Calculated properties

[RPBE//rev-vdW-DF2] CH₃CH(a) → CH₃(a) + CH(a) on the tungsten (110) surface (remark: not checked against measurements): ΔE_rxn (species adsorbed separately) = -0.98 eV
[rev-vdW-DF2] F-transfer step from adsorbed MoOF₃ to the Mo(110) surface, MoOF₃* → MoOF₂* + F* (remark: this method puts whole depositions too far uphill): ΔE_rxn (species adsorbed separately) = -0.16 eV
[r²SCAN+rVV10//rev-vdW-DF2] H-transfer step from adsorbed SiH(CH₃)₂ to the Ru(0001) surface, SiH(CH₃)₂* → Si(CH₃)₂* + H* (remark: not checked against measurements): ΔE_rxn (species adsorbed separately) = -0.04 eV
[RPBE//rev-vdW-DF2] Rh(CO)₂(a) → Rh(CO)(a) + CO(a) on the rhodium (111) surface (remark: this method puts whole depositions too far uphill): ΔE_rxn (species adsorbed separately) = 0.00 eV
[rev-vdW-DF2//r²SCAN+rVV10] disordered RuO₂ on Ru(0001) with an OH density of 3.8 nm⁻² (ruthenium native-oxide model), reaction OH* + H2 → H* + H2O, slab cell with a surface area of 1.57 nm² (remark: not checked against measurements; its electronic state is in doubt; one patch of a glass that a learned potential made): adsorbed-product state energy with respect to the isolated reactants = -0.70 eV, ΔE, separated reactants → separated products = 0.43 eV, E_des of the gaseous product = 1.13 eV
[optB88-vdW//r²SCAN+rVV10] clean (111) facet of Cu, reaction Ru(EtCp)(dmpd) → C14H19Ru* + H* (by C-H scission; Ru(EtCp)(dmpd) = (2,4-dimethylpentadienyl)(ethylcyclopentadienyl)ruthenium), slab cell with a surface area of 0.88 nm² (remark: not checked against measurements): adsorbed-product state energy with respect to the isolated reactants = -0.63 eV
[RPBE//rev-vdW-DF2] the reaction AlCl3* → AlCl2* + Cl* on Ir(111) (remark: this method puts whole depositions too far uphill): ΔE_rxn (species adsorbed separately) = 0.05 eV
[rev-vdW-DF2//r²SCAN+rVV10] amorphous Si₃N₄, surface groups: 4.3 NH₂/nm² + 4.3 NH/nm², reaction Ru(tmm)(CO)3 → Ru(tmm)(CO)2* + CO (Ru(tmm)(CO)3 = tricarbonyl(trimethylenemethane)ruthenium) at a full inhibitor layer of CF3COOH (bound by CF3COOH + NH2* → C2O2F3* + NH3; 3.4 per nm²), less one molecule per cell,, slab cell with a surface area of 1.16 nm² (remark: not checked against measurements; its edge-sharing tetrahedra may be unusually reactive; one patch of a glass that a learned potential made; the slab has a lower form): adsorbed-product state energy with respect to the isolated reactants = 0.79 eV, ΔE, separated reactants → separated products = 0.92 eV
[rev-vdW-DF2 on r²SCAN+rVV10 geometries] organosilicate glass (SiCOH) with one methyl group to each Si (modelled as Si22C22O33H66), reaction Si-CH3 + HCl → Si-Cl + CH4 of one molecule with one Si-CH3 bond, mean over 3 typical bonds (remark: the same calculation in r2SCAN+rVV10 missed its lab check on reaction energies; the glass is a bond-switching model): reaction energy E_rxn (w.r.t. the isolated molecule and bare glass, by-product outgassed, negative if downhill) = -1.04 eV